HSE06 run on Ba4ZrO6 (R-3c, No. 167) finished: calculated smallest valence-to-conduction band separation at the same k-point = 4.58 eV, calculated E_gap with SO coupling = 4.57 eV
HSE06 run on MgZn3Se4 (P-43m) finished: calculated smallest valence-to-conduction band separation at the same k-point = 2.69 eV, calculated E_gap with SO coupling = 2.55 eV